Calculated properties

compound  symmetry  system  method  remark  result
F on O's site in amorphous In-Ga oxide (In:Ga = 1:2)  -  at an O site originally bonded to Ga at 1.94 Å, Ga at 1.97 Å, In at 2.19 Å  HISS  a learned potential made the glass; not checked against measurements; one site in one model  Fermi level, counted upwards from the conduction band minimum, at which the ion takes two electrons and parts into a neutral O vacancy and a distant ion (charge +1) 0.54 eV
CCHCHCCHC adsorbed on Mo/Si-terminated tetragonal MoSi2(110)  -  -  rev-vdW-DF2  this method missed its lab check  ΔE_form (ref. CH4(g) and H2(g)) 6.27 eV
breaking of the Ti-O bond in a cluster model of TiO2, Ti(OH)3-OTi(OH)3, on reaction with OH⁻ in the aqueous phase  -  2 additional explicit water molecules, 1 M etchant, hydrolysis  B3LYP-D4/C-PCM  this method missed its lab check; the metal has fewer neighbors than in many solids, so may react far more easily than its film; the metal may hold too few waters; ωB97M-V's barriers on metals are below measured ones; forms with a further bridge, which can be much lower, were left out  free-energy increase ΔG at 25 °C between the two states identified by ωB97M-V as setting the barrier 42.2 kJ mol⁻¹
4H-carborundum  -  Al-for-Si substitution paired with a B-for-C substitution (Al_Si–B_C), 4H polytype, charge +1, spin 1/2, on the hexagonal site of Si and the quasi-cubic site of C, about Cs symmetry, nucleus: Si with 4 C at 1.88 to 1.89 Å, 4.74 Å from the atom with the most spin, mean of 2 alike  DD-PBE0 on HSE06 geometries  this charge is never the stable one; probably depends on the cell's size  site spin magnetisation (Voronoi-cell integration) 0.007 electrons
bare Ir(111)  -  ordered monolayer of the carboxylic acid C9H18O2 (R-COOH → RCOO* + ½ H2, R = octyl), 4.49 molecules per nm², 2 per cell  BEEF-vdW on rev-vdW-DF2 geometries  this kind of calculation missed its lab check; such changes were mostly too negative  ΔWF upon coating -1.99 eV
α-cristobalite SiO2(101) surface with 4.9 single silanol groups per nm²  -  surface O atom (bonded to H and Si, and to La of the adsorbate; level with the adsorbate-free surface's top heavy atom) beside the adsorbed product of the step O-La(C5H5)2* + O3 → O-La(C5H5)(C5H5O3)* (earlier: LaCp3 binds at O-H and loses Cp as CpH), adsorbate coverage of 0.61 per nm²  HSE06 ΔSCF on r2SCAN+rVV10 geometries  its lab check passed, but had no case like this; the product may have lower forms  O 1s binding energy (referenced to the vacuum level of the adsorbate-free surface, calibrated to one measured line) 539.14 eV; O 1s relative binding energy (substrate line set to zero) 1.19 eV
the aqueous cleavage of the Si-Br bond of Si(SiH3)3-Br (a cluster model of silicon after a halogen's etch) by water  -  1 further explicit water, in pure water, associative path  ωB97M-V/C-PCM//B3LYP-D4  this method missed its lab check  G_rel of the reactant complex (RC) at 25 °C, with the infinitely separated reactants set to zero 20.8 kJ mol⁻¹; activation free energy from the separated reactants to the first transition state (Si–O bond formation) at 25 °C 22.6 kJ mol⁻¹; Gibbs energy of the addition intermediate at 25 °C measured from the isolated reactants 17.3 kJ mol⁻¹; ΔG of the product complex vs. separated reactants (25 °C) 21.7 kJ mol⁻¹
initially bare ZrN(100), after adsorbing 14.3 S per nm²  -  reaction H2S(g) → S(surface) + H2(g), 0.84 nm² cell  r2SCAN+rVV10  not checked against measurements; a rebuilt layer, which a real surface needn't reach; its electronic state is in doubt; the slab may be too thin  average reaction energy from zero to this coverage -0.99 eV
[Mn(C4H3O6)(H2O)3]- (solvent: water)  -  octahedral, sextet, ligand bound by 1 alcohol O and 2 carboxyl O, protonated at alcohol O; ligand, in any protonation state: L-tartrate  ωB97M-V/SMD//B3LYP-D4 with 12 explicit outer waters  -  total intrinsic atomic orbital (IAO) charge on the outer waters -0.26 e
amorphous Si2N2O surface with 1.7 NH2/nm², 3.4 OH/nm² and 3.4 NH/nm²  -  etch step (*NH)2(*O)SiF + HF(g) → (*NH)2SiF2 + *OH (HF breaking the Si-O back bond, with a neighbouring group of the surface as the proton's relay), before its 1.64 Å bond breaks, the reacting Si has bonded neighbors F at 1.59 Å, O at 1.64 Å and N at 1.69 and 1.71 Å, simulation cell area 1.18 nm²  transition-state theory on HSE06-D3(BJ)//r2SCAN+rVV10  r2SCAN+rVV10 missed its lab check on barriers; its edge-sharing tetrahedra may be unusually reactive; one patch of a glass that a learned potential made; one site of one small amorphous model; the surface is metastable, as it has a lower form  log10 of the elementary-step rate per free surface site in s⁻¹ from the gas at p = 1 Torr and T = 250 °C -6.1; log10 of the elementary-step rate per free surface site in s⁻¹ from the gas at p = 1 Torr and T = 600 °C -2.3; log10 of the rate constant in s⁻¹ for passage from the adsorbed state through the TS at 25 °C -17.9; log10 of the rate constant in s⁻¹ for passage from the adsorbed state through the TS at 250 °C -4.3; log10 of the rate constant in s⁻¹ for passage from the adsorbed state through the TS at 600 °C 2.9
GaN (gallium mononitride)  -  Ca-for-Ga substitution paired with a Sc-for-Ga substitution (Ca_Ga–Sc_Ga), charge 0, spin 1/2, about C1 symmetry, nucleus: N with 3 Ga at 1.96 to 1.99 Å and 1 Ca at 2.25 Å, with the most spin  PBEsol on HSE06 geometries  -  isotropic ¹⁴N hfcc 13.4 MHz; axial part b of the ¹⁴N hyperfine interaction (A∥ = a_iso + 2b) 19.0 MHz; ¹⁴N quadrupole coupling constant e²qQ/h 0.55 MHz; site spin magnetisation (Voronoi-cell integration) 0.410 electrons
TiSi2 (titanium disilicide)  Cmcm  Cd-for-Ti substitution (Cd_Ti)  DFT (r2SCAN)  not checked against measurements  solution energy of Cd relative to bulk Cd and bulk Ti 5.43 eV
the aqueous cleavage of the Si-O bond of Si(OH)2F-OSiH3 (a cluster model of SiO2) by water  -  1 further explicit water, in pure water, associative path  B3LYP-D4/C-PCM  this method missed its lab check  free-energy increase ΔG at 25 °C between the two states identified by ωB97M-V as setting the barrier 85.6 kJ mol⁻¹
a-In-Zn-O (cation ratio In:Zn = 1:2)  -  O atom (bonded to 1 In and 3 Zn; 3.40 Å from the defect) at an O vacancy (charge 0; the missing O was bonded to 2 In and 2 Zn; nearest metals In at 1.5 Å, Zn at 1.9 Å, Zn at 2.4 Å, In at 2.5 Å and Zn at 2.9 Å)  HSE06 on r2SCAN geometries  such values missed their lab check; a learned potential made the glass; includes a lasting rearrangement of the glass; the sign means little, as η is near 1  NQCC C_Q for ¹⁷O -2.67 MHz
a-In-Zn-O (cation ratio In:Zn = 1:3)  -  O atom (bonded to 1 In and 3 Zn; 3.61 Å from the defect) at an O vacancy with one H 2.5 Å away (charge -1; as H on metal; the missing O was bonded to 1 In and 3 Zn; the metals nearest to the vacant site are Zn at 1.5 Å, Zn at 1.7 Å, In at 2.1 Å, Zn at 2.1 Å and Zn at 3.1 Å)  DFT (r2SCAN)  such values missed their lab check; a learned potential made the glass; it may ionize in a larger cell; metals trap two of the electrons, and in HSE06 such forms are almost never as stable as charge +1  NQCC C_Q for ¹⁷O 3.11 MHz; electric-field-gradient (EFG) asymmetry η 0.55
NbN(110)/Pca2_1-Hf0.5Zr0.5O2(001)/NbN(110) heterostructure under short-circuit boundary conditions  -  film thickness 8 cation planes, ordered cation arrangement, misfit strain taken up by rock-salt NbN, sharp interfaces, no domain walls, P measured from cubic fluorite  PBEsol with a finer k-mesh on r2SCAN+rVV10 geometries  the same calculation in r2SCAN+rVV10 missed its lab check; includes any change in the interface's bonding  change in the interfacial barrier E_C − E_F on ferroelectric switching (P away from minus toward the electrode) 1.44 eV
HfZrO4 (hafnium zirconate)  Pc  Si-for-Hf substitution paired with an O self-interstitial (Si_Hf–O_i), polar orthorhombic phase, Hf and Zr in alternate (001) planes, charge +1, spin 1/2, about C1 symmetry, nucleus: Zr with 7 O at 2.03 to 2.31 Å, 2.91 Å from the atom with the most spin  DD-PBE0 on HSE06 geometries  this charge is never the stable one; the isotropic part lacks core polarization  ⁹¹Zr anisotropic hyperfine coupling constant b (A∥ = a + 2b) -1.81 MHz
HfSiO4 (hafnium(IV) silicate)  I41/amd  Al-for-Si substitution paired with a N-for-O substitution (Al_Si–N_O), charge +1, spin 1/2, about C1 symmetry, nucleus: O with 1 Si at 1.60 Å and 2 Hf at 2.13 to 2.33 Å, 2.49 Å from the atom with the most spin  r2SCAN on HSE06 geometries  this charge is never the stable one  ¹⁷O NQCC -2.71 MHz; site spin magnetisation (Voronoi-cell integration) 0.055 electrons
Rh(CO)2 adsorbed on Al/Rh-terminated RhAl(110) precovered with 5.9 Al(CH3) per nm²  -  1.01 nm² cell  rev-vdW-DF2  -  minimum bond length from adsorbed-species rhodium to surface aluminum 2.54 Å; minimum Rh-Rh bond length between adsorbate and surface 2.99 Å; intramolecular Rh–C bond length of the adsorbed species 1.89 Å; intramolecular C–O bond length of the adsorbed species 1.16 Å
shorted MIM capacitor with Ru(0001) electrodes and a tetragonal (P42/nmc) Hf0.5Zr0.5O2(100) dielectric  -  8 cation planes thick, ordered alloy, clamped to the polar phase's lattice, pseudocubic indices, fourfold axis in the plane along the polar phase's long axis, hcp Ru strained to fit the film, abrupt single-domain model, planes counted from an interface, mean of both sides  r2SCAN+rVV10  not checked against measurements; the electrode is strained by up to 5.9%  Bader charge averaged over the cations in cation plane 1 2.48 e; Bader charge averaged over the cations in cation plane 2 2.67 e; Bader charge averaged over the cations in cation plane 3 2.67 e; Bader charge averaged over the cations in cation plane 4 2.67 e
SiCl2F2 adsorbate on a Ni/Si-terminated NiSi(010) slab (bulk axes b < a < c)  -  -  rev-vdW-DF2  -  change in zero-point vibrational energy (ZPVE) upon adsorption 0.02 eV; net charge of the adsorbed species by Bader analysis -0.05 e; ΔΦ (after minus before adsorption) at one adsorbate per 1.16 nm² -0.01 eV; highest unscaled harmonic adsorbate frequency ω_max 945 cm-1
amorphous InGaZnO4 of low density (5.24 g/cm³)  -  interstitial H (charge -1; with two electrons trapped on metals)  DFT (r2SCAN)  not checked against measurements; a learned potential made the glass; with the core hole its sign may differ; some sites may ionize in a larger cell; some sites aren't minima in HSE06; most sites include a lasting rearrangement of the glass; most sites are probably less stable than at charge +1  initial-state O 1s ΔBE scatter (1σ) among 34 sites, each averaged over O within 4 Å of the defect excluding hydroxyl O, relative to the same atoms without the defect 0.11 eV
Al4Sb3As  P-43m  O-for-Sb substitution (O_Sb), alloy with an ordered atomic arrangement  r2SCAN+rVV10 with HSE06 band edges  this method missed its lab check on levels  0–0 transition energy for hole capture starting from charge state 0 0.74 eV; lattice reorganization energy λ (h⁺ capture, initial q = 0) 0.51 eV; average vibrational quantum for hole capture by a center of charge 0 25 meV; lower bound on the Huang–Rhys factor S for hole capture in charge state 0 20.1; classical NMP hole-capture barrier (initial charge state 0) 0.03 eV
diffusion of the pair of substitutional As and a vacancy on Si sites in bulk C11b WSi2  -  -  RPBE  not checked against measurements  migration barrier E_m 0.91 eV